{"compound": "Zn2TeSe", "space_group": "P-4m2", "system": "+1% biaxial strain in the (100) plane, other dimensions held", "method": "PBE", "E_strained − E_unstrained [meV atom⁻¹]": 1.886, "mean in-plane stress (negative in compression) [GPa]": 1.116}
{"compound": "SnSi5", "space_group": "I-4m2", "system": "-1.2% uniaxial strain along [100]", "method": "GFN1-xTB (tight binding)", "E_strained − E_unstrained [meV atom⁻¹]": 1.150, "uniaxial stress (tension positive) [GPa]": -1.307}
{"compound": "ilmenite-type LiAsO3", "space_group": "R-3", "system": "+1.6% biaxial strain in the (0001) plane, other dimensions held", "method": "PBEsol", "E_strained − E_unstrained [meV atom⁻¹]": 5.677, "mean in-plane stress (negative in compression) [GPa]": 6.295}
{"compound": "2H-silicon carbide", "system": "+1.5% biaxial strain in the (10-10) plane, other dimensions held", "method": "GFN1-xTB (tight binding)", "E_strained − E_unstrained [meV atom⁻¹]": 7.848, "mean in-plane stress (negative in compression) [GPa]": 7.200}
{"compound": "CoAl3", "space_group": "P4/mmm", "system": "+2.4% uniaxial strain along [100], other dimensions held", "method": "EAM (force field)", "E_strained − E_unstrained [meV atom⁻¹]": 4.004, "uniaxial stress (tension positive) [GPa]": 3.384}
{"compound": "Al4CaSrSi4", "space_group": "P2/m", "system": "-3% biaxial strain in the (001) plane", "method": "PBE", "E_strained − E_unstrained [meV atom⁻¹]": 20.16, "mean in-plane stress (negative in compression) [GPa]": -5.186}
{"compound": "willemite-II silicon nitride", "system": "+1.5% uniaxial strain along [111]", "method": "GFN1-xTB (tight binding)", "E_strained − E_unstrained [meV atom⁻¹]": 2.348, "uniaxial stress (tension positive) [GPa]": 4.817}
{"compound": "Al2GaIn2P5", "space_group": "R3m", "system": "+1% biaxial strain in the (10-10) plane", "method": "PET-MAD-S 1.6+D3(BJ) (machine-learned potential)", "E_strained − E_unstrained [meV atom⁻¹]": 2.088, "mean in-plane stress (negative in compression) [GPa]": 1.459}
{"compound": "Au2Mn", "space_group": "I4/mmm", "system": "+3% biaxial strain in the (001) plane", "method": "MACE-MPA-0 (machine-learned potential)", "E_strained − E_unstrained [meV atom⁻¹]": 12.86, "mean in-plane stress (negative in compression) [GPa]": 3.950}
{"compound": "AlIn4As5", "space_group": "I-4m2", "system": "-0.8% uniaxial strain along [100]", "method": "PBE+D3", "E_strained − E_unstrained [meV atom⁻¹]": 0.406, "uniaxial stress (tension positive) [GPa]": -0.593}
{"compound": "ZnCdSeTe", "space_group": "R3m", "system": "-3.6% biaxial strain in the (10-10) plane", "method": "PBE", "E_strained − E_unstrained [meV atom⁻¹]": 19.39, "mean in-plane stress (negative in compression) [GPa]": -2.923}
{"compound": "Ru3PbO8", "space_group": "Cmmm", "system": "-1.5% biaxial strain in the (001) plane", "method": "GFN1-xTB (tight binding)", "E_strained − E_unstrained [meV atom⁻¹]": 1.364, "mean in-plane stress (negative in compression) [GPa]": -2.147}
{"compound": "SrK4Se2F2", "space_group": "P4/mmm", "system": "+2.4% uniaxial strain along [001], other dimensions held", "method": "SevenNet-l3i5+D3(BJ) (machine-learned potential)", "E_strained − E_unstrained [meV atom⁻¹]": 0.870, "uniaxial stress (tension positive) [GPa]": 0.306}
{"compound": "LiCaMg2", "space_group": "P4/mmm", "system": "+3.6% biaxial strain in the (001) plane, other dimensions held", "method": "MACE-MPA-0 (machine-learned potential)", "E_strained − E_unstrained [meV atom⁻¹]": 9.034, "mean in-plane stress (negative in compression) [GPa]": 1.444}
{"compound": "PtSnS4", "space_group": "P2/m", "system": "-2% biaxial strain in the (100) plane", "method": "r²SCAN+rVV10", "remark": "doubtful: it includes the strain energy of another functional's geometry", "E_strained − E_unstrained [meV atom⁻¹]": 5.572}
{"compound": "Mo4S7Se", "space_group": "Cm", "system": "+1% uniaxial strain along [010]", "method": "r²SCAN+D3(BJ)", "E_strained − E_unstrained [meV atom⁻¹]": 1.088, "uniaxial stress (tension positive) [GPa]": 2.033}